Simulation summary

Within r2SCAN + a Boltzmann size-effect model, YCoSi2 in Cmcm, No. 63 ((100) top surface, current in that plane and perpendicular to [001], single crystal with fully diffuse surfaces) (remark: not checked against measurements; its bulk resistivity comes from a calculation that missed its lab check) is found to have a resistivity at 295 K for a film thickness of 5 nm of 113 μΩ-cm, a resistivity at 295 K for a film thickness of 10 nm of 93.5 μΩ-cm and a resistivity at 295 K for a film thickness of 20 nm of 83.4 μΩ-cm.

monoclinic CoGe (averaged over orientations, single crystal with fully diffuse surfaces) was studied in PBEsol + a Boltzmann size-effect model (remark: not checked against measurements; its bulk resistivity comes from a calculation that missed its lab check), where its resistivity at 295 K for a film thickness of 5 nm equals 53.8 μΩ-cm, its resistivity at 295 K for a film thickness of 10 nm equals 42.9 μΩ-cm, its resistivity at 295 K for a film thickness of 20 nm equals 37.1 μΩ-cm and its resistivity at 295 K for a film thickness of 50 nm equals 33.7 μΩ-cm.

TaIr in Pmma, No. 51 ((100) top surface, current along [010], single crystal with fully diffuse surfaces) was studied in PBEsol + a Boltzmann size-effect model (remark: not checked against measurements; its bulk resistivity comes from a calculation that missed its lab check; the lattice has imaginary phonons at 295 K in one or more functionals), where its resistivity at 295 K for a film thickness of 5 nm equals 28.0 μΩ-cm, its resistivity at 295 K for a film thickness of 10 nm equals 26.5 μΩ-cm and its resistivity at 295 K for a film thickness of 20 nm equals 25.7 μΩ-cm.

WPt2 in Immm ((010) top surface, current in that plane and perpendicular to [100], single crystal with fully diffuse surfaces) was studied in r2SCAN + a Boltzmann size-effect model (remark: not checked against measurements; its bulk resistivity comes from a calculation that missed its lab check), where its resistivity at 295 K for a film thickness of 5 nm equals 62.9 μΩ-cm, its resistivity at 295 K for a film thickness of 10 nm equals 50.2 μΩ-cm and its resistivity at 295 K for a film thickness of 20 nm equals 43.7 μΩ-cm.